Computed values

PET-OMat-S (machine-learned potential) gives AgAuCuSn (P3m1) (remark: without LO-TO splitting) a highest zone-center phonon of 206 cm-1.
EAM (force field) predicts that Ta4WMo (P4/mmm) (remark: without LO-TO splitting) has a highest zone-center phonon of 184 cm-1.